First-principles data

- Ir(SiH3)(CO)2⁻ + CO channel of dissociative attachment to Ir(SiH3)(CO)3 in the gas phase: r²SCAN-D4//ωB97X-D3(BJ) (remark: not checked against measurements) thermodynamic energy threshold E_thr at 0 K -0.14 eV
- the reaction Ti(CH3)2* → Ti(CH3)* + CH3* on N/Ti-terminated TiN(100): r²SCAN+rVV10//rev-vdW-DF2 (remark: the same calculation in rev-vdW-DF2 missed its lab check) energy barrier for the surface reaction from the adsorbed initial state 1.66 eV
- 2H-molybdenum(IV) sulfide (P6_3/mmc), vacancy on the S sublattice neighboring a C-on-S substitution, 2H polytype, at the measured lattice, charge 0, atom: S with 3 Mo at 2.38 to 2.42 Å, 3.3 Å from the defect: HSE06 ΔSCF on r²SCAN geometries (remark: such values missed their lab check, which had only other elements) S 2p core-electron binding energy shift (ΔCEBE) relative to the pristine lattice 0.04 eV
- Sn-substituted InP (F-43m, In-site dopant fraction 6.25%, dopant concentration 1.2×10²¹ cm⁻³), neutral dopants in a periodic supercell, lattice constants fixed at the undoped r2SCAN+rVV10 values, without SOC: HSE06 on r²SCAN geometries (remark: this method missed its lab check) theoretical bandgap shift upon doping, measured between the host-like band edges -0.159 eV
- Pca2_1 Hf0.5Zr0.5O2(111) ferroelectric capacitor with Rh(111) electrodes under short-circuit boundary conditions, 6 cation planes thick, ordered alloy, fcc Rh strained to fit the film, abrupt single-domain model, polarization counted from cubic fluorite, polarized from bottom to top, with one O vacancy just above cation plane 5 from the bottom (by its place in the cubic fluorite), on a site that is threefold in the bulk, one per 45 Å², neutral cell, planes counted from the interface that the polarization points away from: r²SCAN+rVV10 (remark: not checked against measurements; the defect is spread over several sites) out-of-plane polar cation–anion displacement in cation layer 1 0.11 Å, out-of-plane polar cation–anion displacement in cation layer 2 0.15 Å, out-of-plane polar cation–anion displacement in cation layer 3 0.14 Å, out-of-plane polar cation–anion displacement in cation layer 4 0.14 Å, out-of-plane polar cation–anion displacement in cation layer 5 0.15 Å, out-of-plane polar cation–anion displacement in cation layer 6 0.53 Å
- amorphous Ga2O3, Ga atom (neighbours O at 1.90, 1.92, 1.93, 2.00, 2.00 and 2.21 Å; nearest metal Ga at 2.87 Å; 4.72 Å from the defect) at an O vacancy (charge +1; the missing O was bonded to 3 Ga; nearest metals Ga at 1.8 Å, Ga at 1.9 Å, Ga at 2.2 Å, Ga at 3.4 Å and Ga at 3.5 Å): HSE06 on r²SCAN geometries (remark: not checked against measurements; a learned potential made the glass; this method's Ga and In couplings were 30 to 70% too small in two measured radicals; the isotropic part lacks core polarization; this form is never the stable one in HSE06) isotropic hyperfine coupling a_iso of gallium-69 34.6 MHz, principal ⁶⁹Ga hyperfine coupling constant of smallest magnitude 33.1 MHz, gallium-69 principal hyperfine parameter A of intermediate magnitude 33.2 MHz, principal value of A(⁶⁹Ga) with the largest magnitude 37.6 MHz
- nickel monosilicide (Pnma), MnP prototype, b < a < c setting, pure shear stress on (010) along [100], other strains free to relax: r2SCAN (remark: not checked against measurements; not well converged with the k-mesh, so an early peak may not be real) engineering shear strain at peak shear stress 16.4 %
- regular Si-O bond near the interface of HfO2/SiO2 on Si0.75Ge0.25(001) strained to Si, 0.5 Å into the amorphous SiO2 from interface 1, the upper (001) face of Si0.75Ge0.25 against SiO2, total charge 0, reaction: Si-O + H2O → Si-OH + H-O: r2SCAN (remark: one path at one site in one model; not checked against measurements) ΔE‡ (forward) 2.70 eV
- amorphous InGaZnO4 of low density (4.75 g/cm³), O atom (bonded to 2 In and 1 Ga; 3.50 Å from the defect) at an O vacancy (charge 0; the missing O was bonded to 3 In; nearest metals In at 1.9 Å, In at 2.0 Å, In at 3.0 Å, Zn at 3.3 Å and In at 3.6 Å): r2SCAN (remark: not checked against measurements; a learned potential made the glass; with the core hole its sign may differ) initial-state O 1s binding energy relative to the average for oxygen in the defect-free film -0.16 eV, O 1s binding energy shift without final-state effects, relative to the same atom in the absence of the defect -0.23 eV
- bare Ru(0001), Ti atom (bonded to 4 Cl, and to Ru of the surface) of intact adsorbed TiCl4, coverage 0.99 per nm²: RPBE ΔSCF on r²SCAN+rVV10 geometries (remark: not checked against measurements; less sure for a transition metal in a compound) Ti 2p3/2 chemical shift from titanium bonded to 4 Cl in the free TiCl4 molecule, vacuum-referenced by adding the adsorbate-free surface's work function -5.19 eV
- titanium phosphide Ti7P4 (C2/m): optB88-vdW//rev-vdW-DF2 (remark: not checked against measurements) free energy of formation from the elements (solid Ti + black phosphorus) at 200 °C, harmonic approximation -1.112 eV/atom, free energy of formation from the elements (solid Ti + black phosphorus) at 300 °C, harmonic approximation -1.105 eV/atom, free energy of formation from the elements (solid Ti + black phosphorus) at 400 °C, harmonic approximation -1.099 eV/atom
- bare Mo(110), N atom (in C2H6N; bonded to 2 C, and to 2 Mo of the surface) of the adsorbed product of the step SiMe3* → SiMe2* + Me* (earlier: SiMe3(NMe2) dissociates at its bond to NMe2), coverage 0.89 per nm²: RPBE ΔSCF on r²SCAN+rVV10 geometries (remark: its lab check passed, but had no case like this; the product may have lower forms) N 1s core-level binding energy relative to E_F (calibrated against one experimental peak) 398.50 eV